* Cd$_2$BeO$_3$ in Cmc2$_1$, #36: a photovoltaic cell's simulation (drift-diffusion, with HSE06's gap and AMSET on r2SCAN's bands) photovoltaic efficiency η under lamplight 5.4 %, fill factor (FF) under the lamp 80 %, short-circuit responsivity under the lamp spectrum 61 mA/W, V$_{oc}$ under lamp light 1.12 V
* FeSiO$_4$ in C2/c, #15, double counting: following, bands: pbesol, kelvin: 600: PBEsol+DMFT at 600 K, paramagnetic E$_g$ (DMFT, paramagnetic) 1.1 eV, DMFT long-time local moment along one axis in the paramagnetic state, maximum over sites 3.87 μB, max. local √⟨m_z²⟩ (DMFT) 3.98 μB